[RPBE-D3//r2SCAN+rVV10] B2H6 adsorbed on a free monolayer of h-BN, coverage 0.74 per nm², intact (remark: not checked against measurements): adsorption energy (negative if bound) = -0.23 eV
[optB88-vdW//rev-vdW-DF2] PF₃ on Ni-terminated δ-Ni₂Si(100) (b < a < c setting) with 8.6 SiCl nm⁻² preadsorbed, periodic surface cell of 1.05 square nanometres (remark: the same calculation in rev-vdW-DF2 missed its lab check on clean surfaces; the layer rearranges into a lower form than its reference): adsorption energy (negative if bound) = -0.23 eV
[optB88-vdW//rev-vdW-DF2] RuCl4 adsorbed on Ru(0001) precovered with 11.8 H per nm², 1.02 nm² cell (remark: the same calculation in rev-vdW-DF2 missed its lab check on clean surfaces): adsorption energy (negative if bound) = -3.91 eV
[ωB97M-V//r2SCAN+rVV10] WCl₅ on amorphous HfO₂ (6.7 F per nm²), coverage 0.84 × 10¹⁴ cm⁻², molecular state (remark: not checked against measurements; one small patch, and a learned potential made the glass; the surface is metastable, as it has a lower form; a bond of the surface opens): adsorption energy (negative if bound) = -2.37 eV
[RPBE//rev-vdW-DF2] F adsorbed on the Si-terminated (112) surface of tetragonal WSi₂ with 4.8 preadsorbed Cl atoms per nm², periodic surface cell of 1.24 square nanometres (remark: the same calculation in rev-vdW-DF2 missed its lab check on clean surfaces; the surface itself rearranges; the layer rearranges into a higher form than its reference, and a lower one may exist): adsorption energy (negative if bound) = -4.17 eV, change in adsorption energy from the clean surface (positive if weaker) = 1.09 eV
[ωB97M-V//r2SCAN+rVV10] SiH₂Cl₂ on GaN(0001) carrying F at a 3:4 ratio to the top Ga atoms, coverage 0.95 × 10¹⁴ cm⁻², molecular state (remark: not checked against measurements; the slab has an unscreened polarization field; at best metastable, as a reacted form is lower in r2SCAN+rVV10; a bond of the surface opens): adsorption energy (negative if bound) = -1.25 eV
[RPBE//rev-vdW-DF2] adsorbed Si₂Cl₆ on the silicon-terminated (110) surface of Mo₃Si already bearing 3.0 PF₃ per square nanometer, periodic surface cell of 1.35 square nanometres (remark: the same calculation in rev-vdW-DF2 missed its lab check on clean surfaces): adsorption energy (negative if bound) = 0.65 eV
[HSE06-D3//r2SCAN+rVV10] GeH₄ on rutile SnO₂(110) with a fluorinated surface of 4.7 terminal and 4.7 bridging F per nm², coverage 0.78 × 10¹⁴ cm⁻², molecular state (remark: not checked against measurements; depends on the slab's thickness; at best metastable, as a reacted form is lower in r2SCAN+rVV10): adsorption energy (negative if bound) = -0.27 eV
[RPBE//rev-vdW-DF2] MoCl₄/CH₃-covered tetragonal MoSi₂(112) (Si-terminated, 6.5 CH₃/nm²), periodic surface cell of 1.24 square nanometres (remark: the same calculation in rev-vdW-DF2 missed its lab check on clean surfaces; the surface itself rearranges; the layer rearranges into a higher form than its reference, and a lower one may exist; the layer has a lower arrangement that the search missed; may include a further rebuilding of the surface): adsorption energy (negative if bound) = 2.03 eV
[RPBE//rev-vdW-DF2] HCl on Si-terminated CoSi₂(111) with 9.9 Cl atoms per nm² preadsorbed, periodic surface cell of 1.12 square nanometres (remark: the same calculation in rev-vdW-DF2 missed its lab check on clean surfaces; the surface itself rearranges; the layer rearranges into a lower form than its reference; the layer has a lower arrangement that the search missed; may include a further rebuilding of the surface): adsorption energy (negative if bound) = 0.06 eV, change in adsorption energy from the clean surface (positive if weaker) = 0.06 eV
[optB88-vdW//rev-vdW-DF2] RuCl₄ on Si-precovered (14.4 Si/nm²) Ru/Si-terminated CsCl-type RuSi(110), periodic surface cell of 0.97 square nanometres (remark: the same calculation in rev-vdW-DF2 missed its lab check on clean surfaces): adsorption energy (negative if bound) = -4.23 eV, change in adsorption energy from the clean surface (positive if weaker) = 0.04 eV
[rev-vdW-DF2] Al(C₂H₅)₃ on Al-terminated Al₃Ti(110) with 17.1 preadsorbed Al atoms per nm², periodic surface cell of 1.4 square nanometres (remark: this method missed its lab check on clean surfaces): adsorption energy (negative if bound) = -0.95 eV
[optB88-vdW//rev-vdW-DF2] cyclo[CHCHCHCHCHCHCHCH] adsorbed on Al/Cu-terminated η2-CuAl(001) (axes b < c < a) (remark: the same calculation in rev-vdW-DF2 missed its lab check): adsorption energy (negative if bound) = -2.59 eV, formation energy (against CH4(g) and H2(g)) = 7.86 eV
[rev-vdW-DF2//r2SCAN+rVV10] Si(OEt)4 adsorbed on bare β-Si3N4(0001), coverage 0.67 × 10¹⁴ cm⁻², molecular state (remark: not checked against measurements; partly dissociated, with a bond stretched by over 18%; the surface is metastable, as it has a lower form): adsorption energy (negative if bound) = -4.89 eV
[RPBE//rev-vdW-DF2] Si2H6 adsorbed on Ni/Si-terminated NiSi(111) precovered with 6.9 Cl per nm², 1.16 nm² cell (remark: the same calculation in rev-vdW-DF2 missed its lab check on clean surfaces): adsorption energy (negative if bound) = 0.57 eV
[r2SCAN+rVV10//rev-vdW-DF2] EtCpH adsorbed on Al-terminated Ni2Al3(10-11), EtCpH: 1-ethylcyclopentadiene (remark: the same calculation in rev-vdW-DF2 missed its lab check): adsorption energy (negative if bound) = -2.10 eV, formation energy (against CH4(g) and H2(g)) = 5.92 eV
[r2SCAN+rVV10] C2H5SH* on clean InAs(110), coverage 0.64 × 10¹⁴ cm⁻², molecular state (remark: this method missed its lab check): adsorption energy (negative if bound) = -0.98 eV
[ωB97M-V//r2SCAN+rVV10] HBr adsorbed on an α-cristobalite SiO₂(101) slab carrying 4.9 OCH₃ per nm², coverage 0.61 × 10¹⁴ cm⁻², molecular state (remark: not checked against measurements; distant slab atoms move, so it may depend on the cell's size; at best metastable, as a reacted form is lower in r2SCAN+rVV10): adsorption energy (negative if bound) = -0.29 eV
[rev-vdW-DF2//r2SCAN+rVV10] trisilylamine adsorbed on fluorinated anatase TiO2(101), with 5.2 terminal F and 5.2 bridging F per nm², coverage 0.86 per nm², intact (remark: not checked against measurements; the gap nearly closes, so it's sensitive to the cell and method; at best metastable, as a reacted form is lower in r2SCAN+rVV10): adsorption energy (negative if bound) = -0.34 eV
[RPBE//rev-vdW-DF2] CH₃ adsorbed on Mo(110) with a precoverage of 3.6 PF₃ nm⁻², periodic surface cell of 1.12 square nanometres (remark: the same calculation in rev-vdW-DF2 missed its lab check on clean surfaces): adsorption energy (negative if bound) = -2.22 eV, change in adsorption energy from the clean surface (positive if weaker) = -0.17 eV
[RPBE-D3//r2SCAN+rVV10] OH/GaAs(100)(2×2) with As–S dimer termination, coverage 0.78 × 10¹⁴ cm⁻², molecular state (remark: not checked against measurements; a self-trapped state could be lower; the gap nearly closes, so it's sensitive to the cell and method; a bond of the surface opens): adsorption energy (negative if bound) = -2.05 eV
[rev-vdW-DF2//r2SCAN+rVV10] adsorbed MoO₂Cl₂ on clean NiO(100), coverage 0.73 × 10¹⁴ cm⁻², molecular state (remark: not checked against measurements; no Hubbard U): adsorption energy (negative if bound) = -1.78 eV
[optB88-vdW//rev-vdW-DF2] H₂(ads) on Ir(211) (2.2 CH3C5H4/nm² preadsorbed), periodic surface cell of 1.82 square nanometres (remark: the same calculation in rev-vdW-DF2 missed its lab check on clean surfaces; it may split as it lands): adsorption energy (negative if bound) = -0.15 eV
[optB88-vdW//rev-vdW-DF2] NO(ads) on Rh(111) (1.9 CH3C5H4/nm² preadsorbed), periodic surface cell of 1.57 square nanometres (remark: the same calculation in rev-vdW-DF2 missed its lab check on clean surfaces): adsorption energy (negative if bound) = -2.72 eV